Computed values

La3CuGeSe7 (P63) by r2SCAN -> density ρ 5.88 g/cm^3, signed distance to the hull of all other phases (positive above) -47 meV atom⁻¹, cohesive energy (E_coh) 4.75 eV per atom
orthorhombic Li₂BaSi (Pmmn) by r2SCAN+rVV10 -> density ρ 3.04 g/cm^3, signed distance to the hull of all other phases (positive above) -21 meV atom⁻¹, cohesive energy (E_coh) 2.92 eV per atom, density of states at the Fermi level 0.08 per eV per atom [lab value: density = 2.95 g/cm³ (experimental)]
orthorhombic La₃Ni₃Ga (Cmcm) by r2SCAN -> density ρ 7.42 g/cm^3, signed distance to the hull of all other phases (positive above) 18 meV atom⁻¹, cohesive energy (E_coh) 4.48 eV per atom, density of states at the Fermi level 0.84 per eV per atom
orthorhombic Ti₅V (Amm2) by r2SCAN -> density ρ 4.72 g/cm^3, signed distance to the hull of all other phases (positive above) 47 meV atom⁻¹, cohesive energy (E_coh) 4.64 eV per atom, density of states at the Fermi level 0.95 per eV per atom
Al2Si2O5(OH)4 (Cc) by r2SCAN+D4 -> density ρ 2.65 g/cm^3, signed distance to the hull of all other phases (positive above) 7 meV atom⁻¹ [lab value: density = 2.602 g/cm³ (nacrite, from X-ray cell)]
hexagonal Er₃Rh₂In₃ (P6̄2m) by r2SCAN -> density ρ 9.91 g/cm^3, signed distance to the hull of all other phases (positive above) 30 meV atom⁻¹, density of states at the Fermi level 0.48 per eV per atom
Hf8N7H (Fm-3m) by r2SCAN -> density ρ 13.71 g/cm^3, cohesive energy (E_coh) 7.10 eV per atom, density of states at the Fermi level 0.235 per eV per atom
hexagonal Zr₅Ge₄ (P6₃/mcm) by r2SCAN -> density ρ 7.22 g/cm^3, signed distance to the hull of all other phases (positive above) 36 meV atom⁻¹, cohesive energy (E_coh) 5.77 eV per atom, density of states at the Fermi level 0.42 per eV per atom
rhombohedral CaMg₂Ni₉ (R3̄m) by r2SCAN -> density ρ 6.54 g/cm^3, signed distance to the hull of all other phases (positive above) -2 meV atom⁻¹, cohesive energy (E_coh) 4.07 eV per atom, density of states at the Fermi level 0.75 per eV per atom
triclinic Mn₁₆AuCr₇O₃₂ (P1̄) by HSE06 -> density ρ 5.26 g/cm^3
Cu2SnTe2S (Imm2) by r2SCAN+rVV10 -> density ρ 5.85 g/cm^3, signed distance to the hull of all other phases (positive above) 44 meV atom⁻¹, cohesive energy (E_coh) 3.52 eV per atom, density of states at the Fermi level 0.17 per eV per atom
orthorhombic Y₄HgS₂ (Cmcm) by r2SCAN -> density ρ 5.94 g/cm^3, signed distance to the hull of all other phases (positive above) -3 meV atom⁻¹, cohesive energy (E_coh) 4.79 eV per atom, density of states at the Fermi level 0.65 per eV per atom
Zn2SeS (P-4m2) by r2SCAN -> density ρ 4.76 g/cm^3, signed distance to the hull of all other phases (positive above) 10 meV atom⁻¹, cohesive energy (E_coh) 3.00 eV per atom
spinel CdSc₂S₄ by r2SCAN -> density ρ 3.52 g/cm^3, signed distance to the hull of all other phases (positive above) -22 meV atom⁻¹, cohesive energy (E_coh) 4.80 eV per atom
rhombohedral Mn₂AlCr₃Se₈ (R3̄m) by r2SCAN+rVV10 -> density ρ 5.12 g/cm^3, signed distance to the hull of all other phases (positive above) 3 meV atom⁻¹, cohesive energy (E_coh) 4.02 eV per atom
rhombohedral Pb₃Bi₂Te₆ (R3̄m) by r2SCAN+rVV10 -> density ρ 7.86 g/cm^3, signed distance to the hull of all other phases (positive above) 3 meV atom⁻¹, cohesive energy (E_coh) 3.04 eV per atom
hexagonal SrLaPt₂P₂ (P6̄m2) by r2SCAN -> density ρ 8.68 g/cm^3, signed distance to the hull of all other phases (positive above) 1 meV atom⁻¹, cohesive energy (E_coh) 5.38 eV per atom, density of states at the Fermi level 0.23 per eV per atom
orthorhombic ReCd₁₁As₂₄ (C222) by r2SCAN -> density ρ 5.92 g/cm^3, signed distance to the hull of all other phases (positive above) 101 meV atom⁻¹, cohesive energy (E_coh) 2.49 eV per atom
monoclinic V₆Cr₃Mn (P2₁/m) by r2SCAN -> density ρ 6.75 g/cm^3, signed distance to the hull of all other phases (positive above) 23 meV atom⁻¹, cohesive energy (E_coh) 4.19 eV per atom, density of states at the Fermi level 0.74 per eV per atom
tetragonal SrRh₄As₃ (P4/mmm) by r2SCAN -> density ρ 8.28 g/cm^3, signed distance to the hull of all other phases (positive above) -3 meV atom⁻¹, cohesive energy (E_coh) 4.78 eV per atom, density of states at the Fermi level 0.36 per eV per atom
monoclinic Zr₂NiAs (P2₁/m) by r2SCAN -> density ρ 7.43 g/cm^3, signed distance to the hull of all other phases (positive above) -17 meV atom⁻¹, cohesive energy (E_coh) 5.65 eV per atom, density of states at the Fermi level 0.62 per eV per atom
orthorhombic YHfZr₂N₄ (Cmmm) by r2SCAN -> density ρ 8.43 g/cm^3, signed distance to the hull of all other phases (positive above) 25 meV atom⁻¹, cohesive energy (E_coh) 7.07 eV per atom, density of states at the Fermi level 0.27 per eV per atom
orthorhombic Ca₂BiO₂(PO₄) (Cmc2₁) by r2SCAN -> density ρ 4.91 g/cm^3, signed distance to the hull of all other phases (positive above) -14 meV atom⁻¹, cohesive energy (E_coh) 5.38 eV per atom
orthorhombic Rh₅Sn (Cmmm) by r2SCAN -> density ρ 11.96 g/cm^3, signed distance to the hull of all other phases (positive above) 36 meV atom⁻¹, cohesive energy (E_coh) 5.21 eV per atom, density of states at the Fermi level 1.13 per eV per atom